DFT results

Formula	Case	Theory	Remark	C_Q (e²qQ/h) of ¹⁷O [MHz]
InGaZnO4 with an amorphous structure	O atom (bonded to 1 In, 1 Ga and 1 Zn; 2.80 Å from the defect) at an O vacancy (charge 0; the missing O was bonded to 1 In, 1 Ga and 2 Zn; nearest metals In at 1.7 Å, Zn at 1.9 Å, Zn at 2.1 Å, Ga at 2.6 Å and In at 3.3 Å)	LAK on r²SCAN geometries	such values missed their lab check; a learned potential made the glass	5.01